Simulation summary

Ba1 H6 Te1 in C2 was studied in PBEsol, where its transverse elastic wave velocity in the polycrystal equals 1.539 km s⁻¹ and its ΘD (elastic) equals 216.1 K.

Within HSE12s, Mo6 Nb1 Ta5 in Immm is found to have a theoretical E_gap of 0.00 eV.

Al2 Ga1 Rh6 Zn3 in Cmmm was studied in PET-OMat-S (machine-learned potential) (remark: without LO-TO splitting), where its highest Γ-point phonon frequency equals 316 1/cm.

Within SevenNet-0 (machine-learned potential), Ga2 O3 in Pbcn is found to have an E_f of -1.80 eV per atom. When Ga2 O3 (C2/m) is measured, the formation enthalpy is -1089 kJ/mol, or -2.257 eV/atom (298.15 K).

Within HSE06, Pb1 S3 Se2 Zn4 in Imm2 is found to have an E_f of -0.77 eV per atom.

C4 Hf3 Mo1 in I4/mmm was studied in HSE06, where its average DOS within approximately ±0.2 eV of the Fermi level equals 0.276 states/eV per atom.

Within r2SCAN-L, Al3 Co1 Mn2 in P4/mmm (-1.5% biaxial strain in the (001) plane) is found to have a net spin moment of 0.79 μB/atom.

TiWMo2Co12 in P-6m2 was studied in PET-OMat-S (machine-learned potential) (remark: without LO-TO splitting), where its highest Γ-point phonon frequency equals 292 1/cm.

CsCl-type AgLi in Pm-3m (on the lattice of AgZn) was studied in r2SCAN, where its theoretical E_gap equals 0.00 eV.

Within HSE06, Be5 Cd3 S4 Se4 in P3m1 is found to have a theoretical smallest direct gap of 1.700 eV and a hole effective mass mh* harmonically averaged over directions of 0.435 m_0.

Cu7 Ti1 in P6̄m2 was studied in EAM (force field), where its volume equals 12.7 A^3/atom.

Sn5SiGe6 in P3m1 (-2% biaxial strain in the (0001) plane) was studied in GFN1-xTB (tight binding), where its volume equals 26.8 A^3/atom.